Calculated properties

the aqueous cleavage of the Si-O bond of Si(NH2)2(OH)-OSiH3 (a cluster model of silicon oxynitride) by H2PO4⁻, 3 further explicit waters, etchant at 1 mol/L, associative path by ωB97M-V/SMD//B3LYP-D4 (remark: this method missed its lab check) => reactant-complex free energy at 25 °C, referenced to the free reactants 12.7 kJ/mol, Gibbs free energy difference ΔG at 25 °C of transition state 1 (Si-O formation accompanied by H transfer) with respect to the sum of the isolated reactants 35.0 kJ/mol, G_rel of the intermediate (adduct, 25 °C, separated reactants as reference) -25.3 kJ/mol, ΔG_TS2 (Si-O breaking + H transfer, T = 25 °C, relative to the free reactants) 34.4 kJ/mol, product-complex free energy at 25 °C, referenced to the free reactants 17.6 kJ/mol
aqueous Zr(OH)3-OZr(OH)3 + OH⁻ reaction (Zr–O cleavage, ZrO2 cluster model), hydrolysis reaction, 6 additional explicit waters, etchant concentration 1 mol/L by r2SCAN-D4/SMD//B3LYP-D4 (remark: this method missed its lab check; includes the metal's uptake of water; the metal may hold too few waters; forms with a further bridge, which can be much lower, were left out) => reactant-complex free energy at 25 °C, referenced to the free reactants -120.6 kJ/mol, Gibbs free energy of activation for Zr–O bond cleavage at 25 °C relative to the separated reactants -79.1 kJ/mol, product-complex free energy at 25 °C, referenced to the free reactants -104.3 kJ/mol